{"formula": "C₂H₉N₁₁O₈", "sg": "C2/c, No. 15", "xc": "r2SCAN+rVV10", "calculated direct band gap [eV]": 3.329}
{"formula": "SiCl₄", "sg": "I4̄3m, No. 217", "case": "under 0.5 GPa", "xc": "r2SCAN+D4", "harmonic mean of the directional hole effective masses [m_e]": 1.895}
{"formula": "Sc₃Ag₃VSe₈", "sg": "R3̄m, No. 166", "xc": "HISS", "remark": "doubtful", "atomic volume [Å³/atom]": 23}
{"formula": "beta-MoB", "sg": "Cmcm", "case": "-0.8% uniaxial strain along [010]", "xc": "HSE06", "calculated Eg [eV]": 0.0, "lab value": "unstrained MoB (β, Cmcm): band gap = 0 eV (metallic, no gap)"}
{"formula": "C₂₀H₁₆Br₄FeS₈Se₈", "sg": "P1̄, No. 2", "case": "-1.6% biaxial strain parallel to (010)", "xc": "rVV10", "magnetization M [μ_B/atom]": 0.1}
{"formula": "CsKUBr₆", "sg": "F4̄3m, No. 216", "xc": "PBEsol", "atomic volume [Å³/atom]": 36}
{"formula": "C₂As₂F₁₂N₂Te₄", "sg": "P2₁/c, No. 14", "xc": "HSE06+D3(BJ)", "softest optical mode frequency at q = 0 (negative if unstable) [cm^-1]": 21.70}
{"formula": "ordered Hf₀.₅Zr₀.₅GeAs", "sg": "P4mm, No. 99", "xc": "PET-OMAD-S (machine-learned potential)", "Hill-averaged shear modulus GH [GPa]": 65.82, "isotropic Young's modulus in the Voigt–Reuss–Hill (VRH) scheme [GPa]": 165.8, "single-crystal elastic constant C11 [GPa]": 193.3, "single-crystal elastic constant C12 [GPa]": 83.77, "single-crystal elastic constant C13 [GPa]": 66.52, "single-crystal elastic constant C33 [GPa]": 216.0}
{"formula": "L12 TiPd₃", "case": "+1.2% biaxial strain parallel to (111)", "xc": "PBEsol+DMFT", "long-time d-shell moment in the paramagnet (maximum over sites) [μ_B]": 0.202, "largest instantaneous d-shell magnetic moment [μ_B]": 1.603, "quasiparticle mass enhancement": 1.223}
{"formula": "BaMgCu₂P₂", "sg": "P3̄m1, No. 164", "xc": "SevenNet-0 (machine-learned potential)", "E_form [eV per atom]": -0.6}
{"formula": "ordered RbSr₀.₅Ca₀.₅As₀.₅P₀.₅", "sg": "Pm, No. 6", "case": "ε_[100] = -1.5%, uniaxial", "xc": "PBEsol", "atomic volume [Å³/atom]": 35}
{"formula": "SnMoS4", "case": "sheet", "xc": "HSE12s", "electron affinity χ [eV]": 6.0}
{"formula": "K2TeO2F4", "sg": "I4/m", "xc": "r²SCAN", "remark": "doubtful", "harmonic mean of the directional hole effective masses [m_e]": 8.009}
{"formula": "CrAl8", "sg": "I4/mmm", "xc": "optB86b-vdW", "electronic DOS in a window of about ±0.2 eV centered on the Fermi energy [states/eV per atom]": 0.535, "spin polarisation near the Fermi level [%]": -2.28, "max. atomic spin moment ms [μ_B]": 2.192}
{"formula": "Cr3Si-type Mo₃Pt", "xc": "PBEsol", "calculated Eg [eV]": 0.0, "lab value": "band gap = 0 eV (A15, a metal, no gap)"}
{"formula": "ordered Hg₀.₇₅Zn₀.₂₅S₀.₂₅Te₀.₇₅", "sg": "R3m, No. 160", "xc": "PBEsol", "single-crystal elastic constant C44 [GPa]": 10.83, "isotropic Poisson ratio (VRH)": 0.353, "polycrystalline longitudinal sound velocity [km/s]": 2.960, "polycrystalline transverse sound velocity [km/s]": 1.410, "elastic-constant Debye temperature TD [K]": 151.5}
{"formula": "HfRhCuZn", "sg": "I-4m2", "case": "on the lattice of HfRhPtZn", "xc": "LDA", "electronic DOS in a window of about ±0.2 eV centered on the Fermi energy [states/eV per atom]": 0.702, "mean Fermi speed [10⁵ m/s]": 2.895}
{"formula": "CoPdTi₂", "sg": "Pm, No. 6", "xc": "MACE-MPA-0 (machine-learned potential)", "remark": "doubtful", "bulk modulus K [GPa]": 142}
{"formula": "MgGeTeO₆", "sg": "P312, No. 149", "xc": "SevenNet-l3i5 (machine-learned potential)", "atomic volume [Å³/atom]": 11}
{"formula": "C₂H₆Br₂SSe", "sg": "P2₁/c, No. 14", "case": "under 1 GPa", "xc": "r2SCAN+D3(BJ)", "longest center-to-vertex distance in the C coordination polyhedron [angstrom]": 1.090, "volumetric change [%]": -6.875}
{"formula": "LiTiIrSi", "sg": "F4̄3m, No. 216", "xc": "r²SCAN", "harmonic mean of the directional hole effective masses [m_e]": 0.812}
{"formula": "Ga₄AlBP₆", "sg": "P3m1, No. 156", "xc": "r²SCAN", "polycrystalline transverse sound velocity [km/s]": 4.041, "elastic-constant Debye temperature TD [K]": 500.9}
{"formula": "WTa₂VC₃", "sg": "R3m, No. 160", "xc": "revTPSS", "electronic DOS in a window of about ±0.2 eV centered on the Fermi energy [states/eV per atom]": 0.426}
{"formula": "TiPdHg2", "sg": "P4/mmm", "xc": "MS-PBEl", "remark": "not the ground state", "atomic volume [Å³/atom]": 18}